## gallium nitride (GaN), Ta interstitial defect
HSE results
d<sub>min</sub>(Ta–N), q = +5: 1.86 Å
d<sub>min</sub>(Ta–N), q = +1: 2.00 Å

## rhombohedral MoS<sub>2</sub>, Ru atom occupying a Mo lattice site
DD-RSH-CAM results
remark: a lower state may be missing
lowest stable defect charge state: -1 e

## gaseous VO(OMe), name: methoxooxovanadium
ωB97X-D3(BJ) results
Hirshfeld charge on V: 0.69 e
Hirshfeld (stockholder) charge of the terminal O directly attached to the central V: -0.44 e
net Hirshfeld charge on the methoxide ligand: -0.25 e
V Hirshfeld spin population: 2.12
Hirshfeld spin population on the terminal O atom bonded to the central V: -0.13
Hirshfeld ρ<sub>spin</sub>(OCH₃): 0.01

## oxidation of the In–As bond in the InAs cluster model InCl<sub>2</sub>(H<sub>2</sub>O)-AsH<sub>2</sub> by H<sub>2</sub>O<sub>2</sub> in aqueous solution, microsolvated by 3 additional H2O, c(etchant) = 1 mol/L, oxidation in multiple steps
r2SCAN-D4/SMD//B3LYP-D4 results
remark: this method missed its lab check; includes the metal's uptake of water; the metal may hold too few waters
Gibbs free energy of the reactant complex relative to the separated reactants at 25 °C: 8.3 kJ/mol
Gibbs energy of the first transition state relative to the separated reactants (As-O forms, O-O breaks and 3 H transfers, 25 °C): 55.2 kJ/mol
Gibbs energy of the intermediate relative to the separated reactants (with the bond whole and no new group other than water on the metal after the oxidant has split, 25 °C): -256.7 kJ/mol
Gibbs free energy change from the separated reactants to the product complex at 25 °C: -264.6 kJ/mol

## step NH<sub>3</sub>* + Cl* → NH<sub>2</sub>* + HCl* on Mo(110) with a preadsorbed Cl coverage of 5.3 nm⁻², surface cell area 1.12 nm²
optB88-vdW//rev-vdW-DF2 results
remark: the same calculation in rev-vdW-DF2 missed its lab check on clean surfaces' barriers; the clean surface's value is doubtful
ΔE<sub>a</sub>,app (covered − clean), with gas-phase reference states: 0.47 eV

## TiN (Fm-3m), A step (close-packed, with a square microfacet) on the N-ended (111) surface, unreconstructed, one layer high, from the vicinal (112) surface with terraces 6.9 Å wide, lowest-energy edge termination in PBEsol at midway chemical potentials, whose least coordinated atom is N with 3 neighbours, with 0.33 fewer N atoms per period than the crystal and its terraces would have
r2SCAN+rVV10 on rescaled PBEsol geometries results
remark: this method missed its lab check; the unreconstructed terrace may be unstable against steps
formation energy per step period at the center of the chemical potential range bounded by the pure elements: -588 meV
step energy per unit length at chemical potentials midway between the pure-element limits: -196.5 meV/Å
step energy per repeat unit under Ti-rich conditions (Δμ_Ti = 0 relative to elemental Ti): -1270 meV
step energy per repeat unit under N-rich conditions (Δμ_N = 0 relative to elemental N): 94 meV

## Ir(111)-(2×2) with 0.25 ML of O in fcc sites, C atom (in C2F3O2; bonded to 3 F and C) of reacted CF3COOH (split into C2F3O2 (on Ir) and H (on O)), adsorption density 0.98 nm⁻²
r2SCAN ΔSCF on r2SCAN+rVV10 geometries results
remark: not checked against measurements; other products may be lower
C 1s binding energy shift with respect to C bound to 3 F and another C in gaseous CF<sub>3</sub>COOH (adsorbate-free surface's work function added): -1.60 eV
initial-state (IS) contribution to the C 1s core-electron binding energy (CEBE) shift from C coordinated by 3 F and one C in gaseous CF<sub>3</sub>COOH, corrected by adding the adsorbate-free substrate's work function: 0.41 eV
core-hole screening contribution to the C 1s XPS shift from C coordinated to 3 F and C in CF<sub>3</sub>COOH vapor with the pre-adsorption surface work function added: -2.01 eV

## Pt(OH)⁻ + O dissociation channel of electron attachment to an isolated PtO(OH) molecule
CCSD(T)//ωB97X-D3(BJ) results
remark: not checked against measurements; some of this molecule's thresholds have a large triples correction; spin-contaminated
thermochemical threshold E<sub>th</sub>(0 K): 2.48 eV